Computed values

| compound | symmetry | case | method | remark | result |
|---|---|---|---|---|---|
| Cu(100) with N at the transition state for inward diffusion | - | the most weakly bound atom of an adsorbed layer of 5.1 N atoms/nm² (3 per cell), with the others left on the surface, between its most stable site on the surface and that up to 2.15 Å deep | rev-vdW-DF2 | - | N height above the topmost atoms of the clean surface -0.41 Å; nearest-neighbor N–Cu distance 1.83 Å; distance from N to its nearest N neighbor in the adlayer 3.65 Å; net Bader charge of N -1.05 e |
| AbbA BccB → AbbA CaaC sliding transition in GaSe-type In2SSe bilayers with Se faces at the interface (S-In-In-Se below, Se-In-In-S above) | - | sites lettered from the bottom, anions in capitals | optB86b-vdW | not checked against measurements; sensitive to the choice of valence shells | interlayer cohesive energy 19.04 meV/Å^2; sliding energy barrier 17.78 meV per unit cell; energy barrier per unit area for interlayer sliding 1.319 meV/Å^2; interlayer shear strength 290 MPa |
| gas-phase dissociative ionization e⁻ + GaCl(NMe2)2 → GaCl(NMe2) + NMe2⁺ (rearranged) + 2 e⁻ | - | - | PBE0-D3(BJ)//ωB97X-D3(BJ) | not checked against measurements | thermochemical threshold at 0 K 8.84 eV |
| MgO | Fm-3m, No. 225 | O PKA, bonded to 6 Mg, 184-atom cell at 0 K, kicked along [0.63 1 -0.58], 40° from pointing at a bonded neighbour, on a line that passes 0.9 Å from the Mg atom 3.5 Å ahead, one trajectory after a recoil of 81 eV | DFT-r2SCAN | not checked against measurements | trajectory's peak potential energy above that of the defect-free crystal 53.05 eV |
| V_N–2H complex near the Si3N4/Si(001) interface | - | 3.7 Å into the amorphous Si3N4 from interface 1 | DFT-r2SCAN | one site in one model; one charge is only metastable; the glass itself may hold the carrier; the defect moves or rebonds away from this site; the same calculation in HSE06 missed its lab check | thermodynamic transition level ε(0/-1) relative to the Si valence band maximum -0.48 eV |
| C | Fd-3m | Be on C's site next to a vacancy of C, charge -1, spin 1/2, about Cs symmetry, nucleus: C with 3 C at 1.50 to 1.51 Å, with the most spin | DFT-HSE06 | - | ¹³C Fermi contact term a 231 MHz; dipolar part of the ¹³C hyperfine interaction, (A∥ − A_iso)/2 58.3 MHz; net spin within the atom's Voronoi cell 0.541 electrons; Ns↑ − Ns↓ in the atom's PAW sphere 0.042 electrons; p-projected spin magnetization within the atom's PAW sphere 0.323 electrons |
| PtSe2-supported PtSSe layer (Se-Pt-S bottom to top) in AbC AbC registry | - | sites lettered from the bottom, anions in capitals, strained to a common lattice | DFT (LDA) | not checked against measurements | energy of the valence band top measured from the vacuum level above -5.667 eV; E_CBM w.r.t. the vacuum above the top surface -5.360 eV |
| ordered ZnSe0.25S0.75 | P-43m, No. 215 | Zn-site Al (Al_Zn), an ordered alloy | HSE06 + a hydrogenic model with r²SCAN's band mass | the host's gap may be too narrow; this method missed its lab check | (+1/0) thermodynamic transition level above the valence band edge 3.00 eV; (+1/0) thermodynamic transition level below the conduction band edge 0.03 eV |
| a-In-Zn-O (cation ratio In:Zn = 5:1) | - | O atom (bonded to 3 In; to 4 In without the defect; 3.87 Å from the defect) at interstitial H (charge +1; as a hydroxyl; nearest metals Zn at 2.4 Å, In at 2.7 Å, In at 2.8 Å, In at 3.0 Å and In at 3.5 Å) | DFT-r2SCAN | not checked against measurements; a learned potential made the glass; without the cell's charged background, about 0.2 eV higher per unit of positive charge; with the core hole its sign may differ | initial-state O 1s core-level binding energy shift relative to the O average in the defect-free film -0.42 eV; defect-induced initial-state shift in the O 1s binding energy of the same atom -0.12 eV |
| o-HfO2 | Pca2_1, No. 29 | H–N complex (H_i–N_O), charge +2, at a 3-fold site of O, C1 symmetry, local vibrational mode: the highest of 4, mainly a stretch of N-H | DFT-r2SCAN | - | harmonic frequency shift on replacing the defect's hydrogen with deuterium -925.1 1/cm; ν(H)/ν(D) (harmonic, H → D at the defect) 1.370; ν_harm(¹⁵N) − ν_harm(¹⁴N) for isotopic substitution of the defect N -7.3 1/cm |
| m-ZrO2 | - | F–Sr complex (F_i–Sr_Zr), in its lowest form at each charge | DFT-HSE06 | not checked against measurements | shift of the defect formation energy on -1.5% hydrostatic volume change, q = -3, Fermi level pinned at the valence band maximum 318 meV; shift of the defect formation energy on +1.5% hydrostatic volume change, q = -3, Fermi level pinned at the valence band maximum -265 meV; formation enthalpy change of the defect in charge state -3 with +2% equibiaxial strain in the (001) plane, Fermi energy at the valence-band edge -553 meV; ΔEf (q = -3, EF = E_VBM) at -1% strain under uniaxial stress along [100] 141 meV; ΔEf (q = -3, EF = E_VBM) at +1% strain under uniaxial stress along [100] -138 meV |
| near-interface H_i at the Al0.25Ga0.75N(0001)/Al2O3 interface | - | 4.8 Å into the amorphous Al2O3 from interface 1, the Ga face, (0001), of Al0.25Ga0.75N against Al2O3, bonded to 1 O at charge +1, bonded to 1 Al at charge -1 | DFT-HSE06 | one site in one model; one charge is only metastable; the H stays a proton, with its electrons on the stack's own atoms; this method missed its lab check | ε_vert(0→+1) − E_VBM(Al0.25Ga0.75N) 2.76 eV; relaxation energy after the vertical transition from charge 0 to +1 1.90 eV; mass-weighted structural difference between the equilibrium geometries in charge states +1 and 0 3.4 amu^½ Å |
| gas-phase ligand exchange Ru(MeCp)2 + Al(CH3)3 → Ru(MeCp)(CH3) + Al(MeCp)(CH3)2 | - | - | PBE0-D3(BJ)//ωB97X-D3(BJ) | not checked against measurements | reaction enthalpy ΔHr (298 K) 297.0 kJ mol⁻¹ |
| transition state of the gas-phase ligand exchange Ir(Me-amd)(CO)2 + Zn(C2H5)2 → Ir(C2H5)(CO)2 + Zn(Me-amd)(C2H5) | - | singlet path; Me-amd: N,N'-dimethylacetamidinate | ωB97X-D3(BJ) | - | bond-breaking Ir···N distance 2.07 Å; Mayer bond order (MBO) of the Ir–N bond being broken 0.87; bond-breaking Zn···C distance 2.07 Å; Mayer bond order (MBO) of the Zn–C bond being broken 0.79; length of the forming Ir–C bond 2.63 Å; Ir–C Mayer bond order (forming bond) 0.13 |
| elementary step CHC* → CH* + C* on Ni2Al3(10-11) with Al termination | - | - | rev-vdW-DF2 | this method missed its lab check | barrier height from the adsorbed reactant to the transition state 1.37 eV |
| aqueous-phase [Zr(C4H5NO4)(OH)2(H2O)2] | - | distorted pentagonal bipyramidal, singlet, ligand bound by 1 amine N and 2 carboxyl O; ligand, in any protonation state: L-aspartate | B3LYP-D4/C-PCM with no outer waters | - | shortest Zr–O(carboxyl) bond length 2.138 Å; max r(Zr–O) for bound carboxyl O 2.197 Å; length of the bond between Zr and the amine N of the ligand 2.384 Å; shortest Zr–O(hydroxo) bond distance 1.997 Å; max. zirconium–hydroxide bond length r(Zr–OH) 2.034 Å; length of the shortest Zr–OH₂ bond 2.311 Å |
| AlN(000-1) surface with hydrogen adatoms | - | reaction Mg(C5H5)2(g) + H* → MgC5H5* + C5H6(g) (exchange with a surface group; the molecule's C atom bonds to the surface group's H atom, and the rest of the molecule stays on the surface) at a surface N atom, H on three top atoms in four, 1.00 nm² cell | transition-state theory on ωB97M-V//r²SCAN+rVV10 | not checked against measurements; crowded by its periodic images | common logarithm of the rate constant in s⁻¹ for the adsorbed reactant to cross the barrier at 1100 °C 8.1; common logarithm of the rate constant in s⁻¹ for the adsorbed reactant to cross the barrier at 1350 °C 8.9; common logarithm of the rate constant in s⁻¹ for the adsorbed reactant to cross the barrier at 1600 °C 9.6 |
| Si–Si bond-breaking reaction of NH4⁺/F⁻ with SiHF2-SiH3, a cluster model for silicon, in water | - | 3 further explicit waters, etchant at 1 mol/L, its parts already together, associative path | PBE0-D3(BJ)/SMD//B3LYP-D4 | this method missed its lab check | Gibbs free energy of the reactant complex relative to the separated reactants at 25 °C 26.5 kJ mol⁻¹; Gibbs energy of the first transition state relative to the separated reactants (Si-F forms and Si-O forms, 25 °C) 64.7 kJ/mol; ΔG of the first intermediate (adduct) vs. separated reactants at 25 °C 24.9 kJ mol⁻¹; Gibbs free energy ΔG at 25 °C of the second transition state, in which the Si–Si bond breaks, referenced to infinitely separated reactants 61.6 kJ mol⁻¹; relative Gibbs energy ΔG of INT2 (bond cleaved, incoming group bound to the central atom, 25 °C, separated reactants as zero) 40.4 kJ mol⁻¹; ΔG of the product complex vs. separated reactants (25 °C) -113.2 kJ mol⁻¹ |
| wurtzite AlN with zirconium substituted on 6.25% of cation sites and a compensating cation-vacancy concentration of 2.08% of cation sites | - | (0001) film at +3% biaxial strain, one quasi-random Al44Zr3N48 cell, lowest unconstrained path found for polarization reversal in 48 formula units | DFT (LDA) | not checked against measurements | ferroelectric switching barrier 56.8 meV per formula unit |
| interstitial H near the interface of ZrO2/SiO2 on Si(001) | - | 2.1 Å into the amorphous SiO2 from interface 2, the first interface of SiO2 with ZrO2, bonded to 1 O at charge +1, bonded to 1 Zr at charge -1 | DFT-HSE06 | one site in one model | M_tot (spin) for charge state +1 0.00 μ_B; shortest bond length of the H atom, to O, charge state +1 0.981 Å; q_IAO(H), charge state +1 0.39 e |
| a-InGaZnO (In:Ga:Zn = 2:3:1) | - | O atom (neighbours Ga at 1.83 Å (which has 4 O), In at 2.12 Å (4 O), In at 2.13 Å (4 O); 2.69 Å from the defect) at an O vacancy (charge 0; the missing O was bonded to 3 In; nearest metals In at 1.4 Å, In at 2.1 Å, In at 2.2 Å, Ga at 3.1 Å and Zn at 3.3 Å) | HSE06 on r²SCAN geometries | such values missed their lab check; a learned potential made the glass | electric quadrupole coupling constant C_Q of the O-17 nucleus 5.59 MHz; asymmetry parameter η of the electric field gradient tensor 0.61 |
| bare Pd(111) slab | - | F atom (bonded to 3 Pd of the surface) of the adsorbed product of the step WF6 → WF5* + F*, coverage 0.95 per nm² | PBEsol ΔSCF on r²SCAN+rVV10 geometries | its lab check passed, but had no case like this; the product may have lower forms | F 1s binding energy (referenced to the Fermi level, calibrated to one measured line) 682.11 eV |
| gaseous SnBrI3 | - | name: bromotriiodotin | binary-encounter-Bethe (BEB) theory on G0W0 levels//ωB97X-D3(BJ) | not checked against measurements | Maxwellian EII rate coefficient at kT_e = 2 eV 1.1e-15 m³/s; Maxwellian EII rate coefficient at kT_e = 3 eV 8.5e-15 m³/s; Maxwellian EII rate coefficient at kT_e = 5 eV 4.9e-14 m³/s; Maxwellian EII rate coefficient at kT_e = 10 eV 2.2e-13 m³/s |
| LiF | Fm-3m, No. 225 | in tension along [111], other stresses relaxed | DFT-r2SCAN | - | separation of the lithium–fluorine neighbours most extended by the load at 0% applied tensile strain 1.995 Å; separation of the lithium–fluorine neighbours most extended by the load at 1% applied tensile strain 1.999 Å; separation of the lithium–fluorine neighbours most extended by the load at 2.5% applied tensile strain 2.006 Å; separation of the lithium–fluorine neighbours most extended by the load at 5% applied tensile strain 2.020 Å; separation of the lithium–fluorine neighbours most extended by the load at 7.5% applied tensile strain 2.034 Å; separation of the lithium–fluorine neighbours most extended by the load at 10% applied tensile strain 2.050 Å |